| Formula | Symmetry | Theory | Remark | Result |
|---|---|---|---|---|
| AlMn | P4/mmm | BEEF-vdW | without LO-TO splitting | highest phonon wavenumber at q = 0 (without LO–TO splitting) 341 cm-1 |
| AlLiI4 | I-4 | TM | - | mean atomic volume 37.7 A^3/atom |